First-principles data

compound, symmetry, case, functional, remark, result
"hydroxylated α-Al2O3(0001), with 15.3 bridging OH per nm²", -, "band of the O-H stretch of hydrogen-bonded OH bonded to two Al and Ru (the higher in wavenumber of 2 such; one mode per cell) at the reacting site after the step O-H* + RuCp2 → O-Ru(C5H5)* + CpH, 1.4 nm² cell", rev-vdW-DF2, the product may have lower forms, avg. bond length (stretching bonds) 0.980 Å
gaseous Rh(MeCp)(C2H4), -, name: (ethylene)(methylcyclopentadienyl)rhodium, binary-encounter-Bethe (BEB) theory on G0W0 levels//ωB97X-D3(BJ), not checked against measurements, ionization rate constant Kiz for Maxwellian electrons at Te = 2 eV 2e-15 m³/s; ionization rate constant Kiz for Maxwellian electrons at Te = 3 eV 1.1e-14 m³/s; ionization rate constant Kiz for Maxwellian electrons at Te = 5 eV 5.4e-14 m³/s; ionization rate constant Kiz for Maxwellian electrons at Te = 10 eV 2.3e-13 m³/s
layered hexagonal AlN (layers constrained to be planar) with 25% of the cations replaced by Y atoms that fill adjacent basal planes one after another, -, fully relaxed Al₃₆Y₁₂N₄₈ supercell, r²SCAN+rVV10, not checked against measurements, energy relative to the wurtzite phase 317.2 meV per formula unit
the reaction 5 Ti(N(CH3)2)4(g) + 9 SiH2I2(g) → Ti5Si3(s) + 6 SiHI3(g) + 20 CH3NCH2(g) + 16 H2(g), -, -, ωB97M-V with measured sublimation enthalpies and rev-vdW-DF2's formation energy of the solid, this method missed its lab check, reaction enthalpy at 298 K 20.10 eV
Co, P6₃/mmc, "[0001] tensile test at a constant confining pressure of 4 GPa, other stresses relaxed, stress and strain measured from the hydrostatically compressed state", PBEsol, past the first instability in PBEsol, "lowest vibrational frequency of a small supercell strained 12.5% in tension (rigid translations removed, imaginary shown as negative) -1.91 THz; lowest vibrational frequency of a small supercell strained 20% in tension (rigid translations removed, imaginary shown as negative) -3.97 THz"
Aurivillius-phase SrBi2Ta2O9, Cmc21, interstitial Mg, r²SCAN with HSE06 band edges, a lower state may be missing; the host's gap is unsure; the carriers probably lie mostly on the host's atoms, trap level Et − Ev (+2/0) 3.70 eV; trap depth Ec − Et (+2/0) 0.07 eV
aqueous cleavage of the Si-O bond of Si(OH)2-O in the ring Si(OH)2O(SiH2O)3 (a cluster model of SiO2) by HF2⁻ with NH4⁺, -, "microsolvated by 3 additional H2O, c(preassociated etchant) = 1 mol/L, associative path", ωB97M-V/C-PCM//B3LYP-D4, this method missed its lab check, Δ‡G at 25 °C (greatest increase from the reactants or any preceding local minimum) 44.9 kJ mol⁻¹; common logarithm of the transition-state theory (TST) rate per bond per second with 1 molar pre-associated etchant at 25 °C 4.9
amorphous ternary oxide containing gallium and zinc in a mole ratio of 5 to 1, -, "O atom (bonded to 3 Ga; 2.66 Å from the defect) at an O vacancy holding two H (charge 0; as two H on metals; the missing O was bonded to 2 Ga and 1 Zn; nearest metals Ga at 1.7 Å, Ga at 1.9 Å, Zn at 2.0 Å, Ga at 3.0 Å and Ga at 3.2 Å)", HSE06 on r²SCAN geometries, such values missed their lab check; a learned potential made the glass, NQCC C_Q for ¹⁷O 6.18 MHz
CoCl₂(101̄4) + 1 CoCl₂ unit, -, "reaction Co* + 2 Cl* + 2 NMe3(g) → CoCl2(NMe3)2(g) at the added Co atom (originally bonded to 4 Cl), 1.49 nm² supercell", r²SCAN+rVV10, not checked against measurements, "overall reaction energy, normalised to the number of atoms removed -1.35 eV"
clean Ru(0001), -, "band of the antisymmetric deformation of CH3 bonded to N (the lower in wavenumber of 2 such; 2 modes per cell) at the reacting site before the step SiMe3* → SiMe2* + Me* (earlier: SiMe3(NMe2) dissociates at its bond to NMe2), 1.0 nm² surface cell", r²SCAN+rVV10, not checked against measurements, "integrated IR absorption intensity per cell, polarised along the surface normal 0.0 km/mol"
bare (0001) β-Si₃N₄, -, "surface Si atom (bonded to 3 N, and to C of the adsorbate; 0.2 Å below the adsorbate-free surface's top heavy atom; one of 3 alike) beside reacted SiMe4 (split into C4H9Si (on Si) and 3 × H (on N)), surface concentration Γ = 0.67 nm⁻²", PBEsol ΔSCF on r²SCAN+rVV10 geometries, "its lab check passed, but had no case like this; the surface is metastable, as it has a lower form; other products may be lower", BE(Si 2p3/2) relative to E_vac of the surface prior to adsorption (single-line experimental calibration) 106.98 eV; Si 2p3/2 BE shift from the substrate signal 0.26 eV
CCO adsorbed on CHC-precovered Rh(211) with 3.7 CHC per nm², -, supercell area of 1.07 nm², rev-vdW-DF2, -, shortest C–Rh bond length between adsorbate and surface 1.97 Å; C-C bond length of the adsorbed species 1.40 Å; C–O bond distance in the adsorbate 1.19 Å
AlH(EtCp) adsorbed on Al-terminated NiAl(100), -, -, rev-vdW-DF2, "this method missed its lab check; an adsorbate's ring lies on the surface, and has nearly left its metal; some starts fell apart, so it may be short-lived", "E_form (ref. Al(s), CH₄(g), H₂(g)) 4.67 eV"
a 5-atom Bi cluster on bare MgO(100), -, "lowest form found, unreacted with the surface", rev-vdW-DF2, the same calculation in r2SCAN+rVV10 missed its lab check, "binding energy per atom relative to isolated adatoms (positive = bound) 1.74 eV; energy required to detach a single atom from the cluster onto the bare surface as an isolated adatom 1.21 eV; average binding energy per atom of the supported cluster, free-atom reference (positive = bound) 2.27 eV; fragmentation energy into adsorbed clusters of 3 and 2 atoms 1.73 eV"
InP, -, "In on the P site, charge +1, spin 3/2, about Td symmetry, nucleus: In with 4 P at 2.55 to 2.57 Å, 6.49 Å from the atom with the most spin, mean of 12 alike", HSE06, the isotropic part lacks core polarization, ¹¹⁵In isotropic hyperfine constant 17.4 MHz; ¹¹⁵In anisotropic HF coupling A_aniso (A∥ = A_iso + 2A_aniso) 2.40 MHz
GaP (space group F-43m) doped with 7.7×10²⁰ cm⁻³ Be occupying 3.12% of the Ga sublattice, -, "regularly spaced neutral dopants, constrained to the pristine r2SCAN cell, no SO coupling", r2SCAN, the same calculation in HSE06 missed its lab check, computed doped-minus-undoped band gap difference using the host-like band edges 0.003 eV
aqueous-phase peracetic acid oxidation of the Ge-Si bond in a GeH₂F-SiH₃ cluster representing SiGe, -, "3 extra explicit H2O, [etchant] = 1 M, multistep oxidation pathway", r²SCAN-D4/SMD//B3LYP-D4, this method missed its lab check; the change with temperature is unreliable; ωB97M-V's barriers for Ge and SiGe are far above those from measured etch rates, per-bond log10 TST rate (rate in s⁻¹) for 1 M etchant at T = 80 °C -0.2
N₂H₄ on the hfac-covered Ir(111) surface (1.9 hfac nm⁻²), -, "1.61 nm² cell, hfac: hexafluoroacetylacetonate", rev-vdW-DF2, -, shortest N–Ir bond length between adsorbate and surface 2.13 Å; max. N-H bond length (adsorbate) 1.04 Å; N-N bond length of the adsorbed species 1.48 Å
low-density amorphous InGaZnO₄ (4.75 g/cm³), -, "O atom (neighbours Ga at 1.99 Å (which has 5 O), Ga at 2.00 Å (5 O), In at 2.22 Å (5 O), In at 2.27 Å (6 O)), defect-free, melt-quenched sample 5, broadened by 1 eV, energy scale aligned to the experimental peak of ZnO", r²SCAN with a full core hole, such values missed their lab check; a learned potential made the glass, oxygen K-edge photoabsorption onset (defined by σ reaching 0.25 Mb) 531.83 eV; intensity-weighted mean energy of the O K-edge absorption (528–548 eV) 538.57 eV; O K-edge XAS peak position (1st of 3 peaks) 534.7 eV; O K-edge photoabsorption peak location (no. 2 of 3) 537.7 eV; O K-edge absorption peak energy (3rd of 3 peaks) 539.8 eV
Al₃Ni₂, P3̄m1, "neutral vacant Al site, element-rich limits at μi = μi(pure element) or where a vacancy formation energy reaches zero, other compounds neglected", optB86b-vdW on r²SCAN geometries, not checked against measurements, formation energy in the Ni-rich limit 1.93 eV; formation energy in the Al-rich limit 2.96 eV
4H-SiC, P63mc, "Pt on Si's site, 4H polytype, charge -1, spin 3/2, on the hexagonal site of Si, about C3v symmetry, nucleus: Pt with 4 C at 2.07 to 2.09 Å, part of the defect and with the most spin", PBEsol on HSE06 geometries, "transition-metal guests' couplings missed their lab check; much of the isotropic part may be the PAW potential's error; the orbital term is left out, and may be large", ¹⁹⁵Pt isotropic hyperfine constant -254 MHz
C, Fd-3m, "Al on C's site next to N on C's site, in its lowest form at each charge", HSE06, -, "(+1/0) charge transition level above the VBM at -1.5% hydrostatic volume change 0.016 eV; (+1/0) charge transition level above the VBM at +1.5% hydrostatic volume change 0.021 eV; (+1/0) charge transition level above the VBM at -1% strain under uniaxial stress along [110], most favorable defect orientation 0.006 eV"
the gas-phase oxidative addition Rh(EtCp) + GeH4 → RhH(EtCp)(GeH3), -, -, collision theory for hard spheres 5 Å across, "not checked against measurements; no saddle was found, and the real rate may be far lower; needs a change of spin, so may be far slower; may be far slower at low pressure", log10 of the upper limit to the high-pressure rate constant (cm³ molecule⁻¹ s⁻¹) for the singlet pathway at 100 °C -9.5; log10 of the upper limit to the high-pressure rate constant (cm³ molecule⁻¹ s⁻¹) for the singlet pathway at 200 °C -9.5; log10 of the upper limit to the high-pressure rate constant (cm³ molecule⁻¹ s⁻¹) for the singlet pathway at 300 °C -9.4; log10 of the upper limit to the high-pressure rate constant (cm³ molecule⁻¹ s⁻¹) for the singlet pathway at 400 °C -9.4
amorphous ternary oxide containing gallium and zinc in a mole ratio of 1 to 5, -, "H atom (neighbours Zn at 1.78 Å (which has 3 O), Zn at 1.78 Å (3 O), Zn at 1.85 Å (3 O); nearest O at 2.89 and 2.92 Å) at an O vacancy holding one H (charge +1; as H on metal; the missing O was bonded to 4 Zn; nearest metals Zn at 1.6 Å, Zn at 2.0 Å, Zn at 2.1 Å, Zn at 2.9 Å and Zn at 3.5 Å)", LAK on r²SCAN geometries, "such values missed their lab check, which had only other elements; a learned potential made the glass", electric quadrupole coupling constant C_Q of the ²H nucleus -0.041 MHz; ηQ 0.46